Computed values

Ga-Zn-O in the amorphous phase (Ga:Zn at. ratio 1:1), nearest metal to an H on metal at an O vacancy holding one H (charge -1; with two electrons trapped on metals) | LAK ΔSCF on r²SCAN geometries (remark: not checked against measurements; a learned potential made the glass; without the cell's charged background, about 0.2 eV higher per unit of positive charge; some sites may ionize in a larger cell; some sites aren't minima in HSE06; some sites include a lasting rearrangement of the glass) | average Zn 2p binding energy shift for 11 sites occupied by Zn, with respect to the Zn average in the defect-free film: -0.04 eV | min. ΔBE(Zn 2p) (11 Zn sites, vs. mean Zn BE of the defect-free film): -0.55 eV | Zn 2p core-level shift (CLS) from the mean Zn 2p BE of the defect-free film, maximum across the 11 sites that are Zn: 0.56 eV
reaction Ni(iPr-dad)2(g) + 15/2 AlI3(g) → NiAl(s) + 13/2 AlI(g) + 6 C2H2(g) + 4 HCN(g) + 16 HI(g), iPr-dad: 1,4-diisopropyl-1,4-diazabutadiene | ωB97M-V with measured sublimation enthalpies and rev-vdW-DF2's formation energy of the solid (remark: this method missed its lab check) | reaction enthalpy at 298 K: 42.96 eV
the gas-phase ligand exchange MoBr4 + SiH(CH3)3 → MoHBr3 + SiBr(CH3)3 | transition-state theory with Eckart tunneling on ωB97M-V//ωB97X-D3(BJ) (remark: not checked against measurements) | log10 k_HPL at 100 °C (k in cm³/molecule/s): -24.1 | log10 k_HPL at 200 °C (k in cm³/molecule/s): -22.1 | log10 k_HPL at 300 °C (k in cm³/molecule/s): -20.7 | log10 k_HPL at 400 °C (k in cm³/molecule/s): -19.8
diamond (C), substitutional Sn complexed with substitutional O, q = -1, point group C1 | RPBE at r²SCAN's lattice | bond length r(O–C) in the defect centre: 1.302 Å
CoFe [Pm-3m], under [111] uniaxial tensile stress | DFT (PBEsol) (remark: past the first instability in PBEsol) | ΔV/V_0 at 20% tensile strain: 10.2 % | ΔV/V_0 at 22.5% tensile strain: 11.4 % | ΔV/V_0 at 25% tensile strain: 12.5 % | ΔV/V_0 at 27.5% tensile strain: 13.6 % | ΔV/V_0 at 30% tensile strain: 14.6 % | ΔV/V_0 at 32.5% tensile strain: 15.6 %
In-Zn-O in the amorphous phase (In:Zn at. ratio 2:1), In atom (neighbours O at 2.03, 2.07, 2.15, 2.22 and 2.37 Å; nearest metal In at 3.24 Å; 2.33 Å from the defect) at an O vacancy (charge +2; the missing O was bonded to 3 In; nearest metals In at 2.3 Å, In at 2.7 Å, In at 2.8 Å, Zn at 2.9 Å and Zn at 3.0 Å) | HSE06 ΔSCF on r²SCAN geometries (remark: not checked against measurements; a learned potential made the glass; includes a lasting rearrangement of the glass; without the cell's charged background, about 0.2 eV higher per unit of positive charge) | In 3d XPS binding energy shift vs. the mean over In atoms in the defect-free film: 0.26 eV
Pt(MeCp)Me3 adsorbed on bare Ta(110), coverage 0.81 per nm², intact | vdW-DF2 (remark: partly dissociated, with a bond stretched by over 18%; at best metastable, as a reacted form is lower in r2SCAN+rVV10) | min. d(Pt–Ta), adsorbate Pt to surface Ta: 2.77 Å
decomposition of adsorbed CC(O)CHC(O)O to adsorbed OC(O)CHCO and adsorbed atomic carbon on the Rh(100) surface | rev-vdW-DF2 | transition-state C–C bond length for the bond being broken: 1.93 Å | magnitude of the TS imaginary frequency with the slab atoms held fixed: 399 cm-1 | net QTAIM charge on the adsorbate in the transition state: -1.25 e | change in forward activation energy on including zero-point energy: -0.07 eV
amorphous In-Zn oxide (In:Zn = 1:2), Zn atom (bonded to 4 O; 2.74 Å from the defect) at an O vacancy holding one H (charge -1; as H on metal; the missing O was bonded to 2 In and 2 Zn; nearest metals Zn at 1.9 Å, In at 2.1 Å, In at 2.3 Å, Zn at 2.7 Å and Zn at 3.2 Å) | HSE06 on r²SCAN geometries (remark: such values missed their lab check; a learned potential made the glass; it may ionize in a larger cell; metals trap two of the electrons, and in HSE06 such forms are almost never as stable as charge +1) | ⁶⁷Zn quadrupole coupling constant (C_Q): 23.5 MHz
near-interface V_O in a Hf0.5Zr0.5O2/SiO2/Si(001) heterostructure, interface 4 (bottom Si(001) face against a-SiO2), d = 2.6 Å into the SiO2, site bonded to 2 Si atoms | HSE06 hybrid DFT (remark: one site in one model; a metastable level; includes a wider rearrangement of the stack; not converged with the cell's size; this method missed its lab check) | +2/+1 trap level above the silicon valence band edge: 1.10 eV | (+2/+1) charge transition level below the CBM of Si: 0.02 eV | E_t − E_v (+2/+1), a-Hf0.5Zr0.5O2: 4.39 eV | trap level (+2/+1) below E_C of a-Hf0.5Zr0.5O2: 0.92 eV | E_t − E_v (+2/+1), a-SiO2: 4.91 eV | trap level (+2/+1) below E_C of a-SiO2: 2.56 eV
glassy As2Se3, one H2 molecule, most stable site in a single supercell, center 3 Å from the nearest unperturbed host atom, shortest guest–host distance d(H–Se) = 3.00 Å, static | r²SCAN+rVV10 (remark: a learned potential made the glass) | net molecular charge (Bader): -0.02 e | intramolecular bond distance: 0.749 Å | largest single-atom displacement of the glass network: 0.10 Å | strain energy of the glass network: 0.01 eV
gaseous Hf(OMe)4(CO), name: carbonyltetramethoxohafnium | binary-encounter-Bethe (BEB) theory on G0W0 levels//ωB97X-D3(BJ) (remark: not checked against measurements) | maximum total electron-impact ionization cross section: 27.3 Å² | electron ionization (EI) cross-section peak energy: 82 eV
NiSi [Pnma], substrate-free layer, 1.28 nm thick, parallel to the (100) plane, 20 atomic layers, Si termination top and bottom, bulk-truncated d_12(Si–Ni) = 0.87 Å, ordered H adatoms (5.4 nm⁻²) on the top face only, 300 K, I ∥ [010] | RPBE on rescaled r²SCAN geometries (remark: not checked against measurements) | ballistic conductance per unit width: 6.70 G₀/nm | specific ballistic conductance G_b/A: 0.399 ×10¹⁵ S/m² | ballistic G/A as a fraction of the bulk value: 0.709 | fraction of bulk conductivity at the same constant scattering time: 0.461 | fraction of the adsorbate-free film's ballistic conductance along the same lattice direction: 0.773
a Si dangling bond (backed by two Si and one O) near the interface of SiO2 on Si(001) (model 3), 0.7 Å into the Si from interface 2, total charge 0, reaction: Si• + H2O → Si-OH + H | LC-ωPBE (remark: one path at one site in one model; the bonds that change differ from those named; the released atom ends up bonded, not free; only one step of a longer route, starting from an intermediate; not checked against measurements) | E_TS relative to neutral DB + H2O(g): 1.37 eV
amorphous SiO2 with 4.1 OH per nm², band of the O-H stretch of hydrogen-bonded OH bonded to Si (one mode per cell) at the reacting site before the step O-H* + O-Ru(EtCp)* → (O)2Ru* + EtCpH (earlier: Ru(EtCp)(dmpd) binds at O-H and loses dmpd as Hdmpd; dmpd = 2,4-dimethylpentadienyl), 1.5 nm² cell | DFT (PBEsol) (remark: not checked against measurements; one small patch, and a learned potential made the glass; rough, from few k-points) | IR band intensity per simulation cell (sum over both field directions parallel to the surface): 5200 km/mol
H-covered Si(001)-2×1, neutral In atom on Si's site, 2.36 nm² cell | rev-vdW-DF2//r²SCAN+rVV10 (remark: r2SCAN+rVV10 missed its lab check) | energy to move the atom from the ninth to the sixth atomic layer, negative if favourable: -0.03 eV | segregation energy from the ninth atomic layer to the top atomic layer, with that site's H gone to the gas as ½ H2 (negative if favourable): -0.66 eV
GaN, Si-for-Ga substitution complexed with a Mg-for-Ga substitution, global-minimum configuration found for each charge state | r2SCAN meta-GGA (remark: not checked against measurements) | minimum principal component of the elastic dipole tensor for q = 0 (positive = expansive): -4.5 eV | P_2 (q = 0), elastic dipole tensor eigenvalue with P_1 ≤ P_2 ≤ P_3 (positive for expansion): -3.5 eV | P_1 in the 0 charge state (elastic dipole principal values ordered P_1 ≥ P_2 ≥ P_3, positive for dilatation of the crystal): -1.8 eV
interstitial-type O defect near the boundary of non-crystalline Al2O3 on non-crystalline In3GaZn2O8, in a-In3GaZn2O8, 2.6 Å from interface 2, nearest neighbours 1 O + 1 Zn (q = +1) and 1 Ga + 1 In + 1 Zn (q = -2) | r2SCAN meta-GGA (remark: one site in one model; a metastable level in HSE06; the glass itself may hold the carrier; its depth differs with its charge; the same calculation in HSE06 missed its lab check) | E_t − E_v (0/-1), a-In3GaZn2O8: 0.44 eV | E_t − E_v (-1/-2), a-In3GaZn2O8: 0.53 eV
zinc-blende Si0.5Ge0.5 [F-43m], Si vacancy complexed with a B-for-Ge substitution, an ordered alloy, charge -1, C3v symmetry, local vibrational mode: the 3rd highest of 3, 2-fold degenerate, in a phonon gap | r2SCAN meta-GGA (remark: its lab check passed, but had no case like this; the ground state's spin is unsure; a nearby empty level may soften the modes too much; another spin is lower in r2SCAN) | change in harmonic wavenumber when the defect's boron-11 atom is replaced by boron-10: 1.4 cm-1
zinc-blende InSb [F-43m], Ca on In's site, with the pure elements as reservoirs | rev-vdW-DF2 with HSE06 band edges (remark: an unsure finite-size correction; not checked against measurements) | formation energy with the Fermi level at midgap: -0.43 eV | lowest-formation-energy charge state at midgap: -1 e
amorphous In-Ga-Zn oxide (In:Ga:Zn = 3:2:1), Ga atom (bonded to 4 O at 1.81 to 1.87 Å) (the higher in coupling of 2 such), defect-free, quenched sample 5 | r²SCAN with semicore states (remark: such values missed their lab check; a learned potential made the glass) | ⁷¹Ga QCC (C_Q): 14.1 MHz
La2O3 (0001) (hexagonal, hydroxylated, 10.0 OH/nm²), reaction OH* + MeOH → OMe* + H2O (surface group's replacement), 1.20 nm² surface cell | r²SCAN+rVV10 | bond distance of the new La-O bond in the product state: 2.52 Å
hydroxylated monoclinic HfO2(001), with 7.6 bridging OH per nm², O atom (bonded to Ru, and to Hf of the surface) of intact adsorbed RuO4, coverage 0.95 per nm² | PBEsol ΔSCF on r²SCAN+rVV10 geometries (remark: not checked against measurements; less sure, as electrons probably drifted into a level that the hole pulls down) | O 1s XPS chemical shift referenced to the O atom bonded to Ru in the free RuO4 molecule: -2.28 eV
CoCl2(10-14) with one added CoCl2 unit, reaction Co(NMe3)* + NMe3(g) → Co(NMe3)2* at the added Co atom (originally bonded to 4 Cl), 1.49 nm² surface cell | r²SCAN+rVV10 (remark: not checked against measurements) | reaction energy of the ligand's uptake: -0.58 eV